With LDA, we obtain for MgZnSnGeO₆ (R3) a cell volume per atom of 10.3 A^3/atom.

Calculations on the (100) InAlO₃ surface (C2/m) (18.9 Å film) with PBE+D3(BJ) (remark: doubtful: it includes the strain energy of another functional's geometry) yield a surface energy per unit area of 0.65 J/m².

Calculations on rucklidgeite (PbBi₂Te₄) (R3̄m) with optB86b-vdW yield a conduction-band effective mass of 0.12 m_e.

With PBE, we obtain for wurtzite GaAs (P6₃mc) a calculated bandgap of 0.18 eV. In the lab, GaAs (zincblende, F-43m) shows a band gap of 1.43 eV.

Calculations on V_La (q = 0) (18-fold site) in Mg₁₇La₂ (P6₃/mmc) (38-atom cell, La-rich) with PET-MAD-S 1.6 (machine-learned potential) yield a formation enthalpy of 2.73 eV.

Calculations on the (11-20) surface of SnGeSeTe (R3m) (4.2 Å film) with r2SCAN yield a CBM depth below vacuum of 3.84 eV.

Calculations on the (001) PdNi surface (C2/m) (4.3 Å film) with EAM (force field) yield a surface energy per unit area of 1.79 J/m².

Calculations on Se_Zn (q = 0) in pyrite-type ZnSe₂ (Pa3̄) (24-atom cell) with PBEsol yield an average displacement of first-nearest-neighbor atoms away from the defect site of 0.116 angstrom and a largest host-atom relaxation distance of 0.117 angstrom.